When Sb3 Y5 (P63/mcm) (non-spin-polarized) is calculated with r2SCAN+rVV10, the average volume per atom is 27.3 Å3/atom.